{"formula": "Ag2Al", "sg": "Cmcm", "xc": "PET-OMAD-S (machine-learned potential)", "B0 [GPa]": 108}
{"formula": "HfSi3C4", "sg": "Amm2", "xc": "MACE-MPA-0 (machine-learned potential)", "B0 [GPa]": 176}